DFT results

## CdAg2GeO4 [No. 82], (301) surface plane, a half layer of O termination above Ag, O and Cd
r2SCAN meta-GGA results
work function: 4.71 eV

## V-phase AlSc2Si2, (100) surface plane, a half layer of Al termination above Si
r2SCAN meta-GGA results
work function: 4.26 eV

## Ni3Fe [No. 12], (100) surface plane, 2 Ni termination above FeNi
r2SCAN meta-GGA results
work function: 4.79 eV

## SnPdBa [No. 14], (010) surface plane, Pd termination above BaSn
r2SCAN meta-GGA results
work function: 3.17 eV

## PtNi2 [No. 12], (100) surface plane, a half layer of Ni termination above NiPt
r2SCAN meta-GGA results
work function: 4.65 eV

## C40 TaSi2 [P6222], (10-11) surface, ending in half a plane of Si over Si
r2SCAN meta-GGA results
work function: 4.66 eV
measured: TaSi2 (P6222): work function 4.71 eV (298 K)

## Sn2CuBa [No. 63], (001) surface plane, Sn2CuBa termination above Sn2CuBa
r2SCAN meta-GGA results
work function: 3.62 eV

## Al8Mn4Er [No. 139], (100) surface plane, ErAl4 termination above Al
r2SCAN meta-GGA results
work function: 4.26 eV

## RhLaGe2 [No. 63], (001) surface plane, RhLaGe2 termination above RhLaGe2
r2SCAN meta-GGA results
work function: 3.86 eV

## RhLi [No. 187], (10-10) surface plane, Rh termination above Li
r2SCAN meta-GGA results
work function: 4.39 eV

## PtMgLaGe2 [No. 119], (103) surface plane, a half layer of Mg termination above Ge
r2SCAN meta-GGA results
work function: 3.46 eV

## C14 Laves phase Os2Dy, (0001) surface plane, Dy termination above 3 Os
r2SCAN meta-GGA results
work function: 1.90 eV

## Mg2Er [No. 194], (0001) surface plane, a half layer of Er termination above 3 Mg
r2SCAN meta-GGA results
work function: 3.13 eV

## yttrium nickel borocarbide [No. 139], (001) surface plane, YC termination above B
r2SCAN meta-GGA results
work function: 2.86 eV

## Ir2Ni [No. 71], (011) surface plane, Ir termination above Ir
r2SCAN meta-GGA results
work function: 5.57 eV

## Ni4La3P4O2 [No. 139], (001) surface plane, P termination above 2 Ni
r2SCAN meta-GGA results
work function: 5.21 eV

## Ni2Fe3SnP6O24 [No. 146], (01-12) surface plane, a half layer of Ni termination above 2 O and 4 O
r2SCAN meta-GGA results
work function: 7.32 eV

## Heusler GaZrNi2, (100) surface plane, ZrGa termination above 2 Ni
r2SCAN meta-GGA results
work function: 3.70 eV

## CrNbN [P4/nmm], (111) surface, ending in NbN over Cr
r2SCAN meta-GGA results
work function: 4.06 eV

## Al8Fe4Gd [No. 139], (100) surface plane, Al termination above Al and 4 Fe
r2SCAN meta-GGA results
work function: 4.34 eV

## NbP [P-6m2], (10-10) surface, ending in P over Nb
r2SCAN meta-GGA results
work function: 5.57 eV

## Rh5Ge3 [No. 55], (010) surface plane, a half layer of RhGe termination above Rh
r2SCAN meta-GGA results
work function: 4.58 eV

## Pd2RhMg3 [No. 123], (100) surface plane, a half layer of Mg termination above RhPd2
r2SCAN meta-GGA results
work function: 3.41 eV

## CuCaSrGeSi2 [No. 69], (111) surface plane, GeSi termination above SrCa
r2SCAN meta-GGA results
work function: 3.74 eV

## ortho-II YBCO6.5, (001) surface plane, 2 Ba termination above O
r2SCAN meta-GGA results
work function: 1.39 eV

## Al8Mn4Yb [No. 139], (110) surface plane, 2 Mn termination above 2 Al
r2SCAN meta-GGA results
work function: 4.25 eV

## IrNb2Ta [No. 131], (100) surface plane, Nb termination above Ta2Ir
r2SCAN meta-GGA results
work function: 3.86 eV

## yttrium monosilicide [No. 62], (210) surface plane, Si termination above Y
r2SCAN meta-GGA results
work function: 3.65 eV

## Ir4Mn [No. 87], (110) surface plane, Ir termination above Ir and Ir
r2SCAN meta-GGA results
work function: 4.87 eV

## Fe5O7 [No. 12], (10-1) surface plane, a half layer of FeO termination above FeO and O
r2SCAN meta-GGA results
work function: 5.59 eV

## CuZrSiAs [No. 129], (001) surface plane, 2 Cu termination above As
r2SCAN meta-GGA results
work function: 4.92 eV

## Sn3NiBa [No. 107], (101) surface plane, a half layer of Ba termination above Sn and Sn
r2SCAN meta-GGA results
work function: 2.67 eV